Calculated properties

| compound | symmetry | system | functional | remark | formation energy with Fermi level in mid gap [eV] | most stable charge with Fermi level in mid gap [e] |
|---|---|---|---|---|---|---|
| zinc-blende GeSi | F4̄3m, #216 | Re_Ge defect, with the pure elements as reservoirs | rev-vdW-DF2 with HSE06 band edges | not checked against measurements | 2.23 | -1 |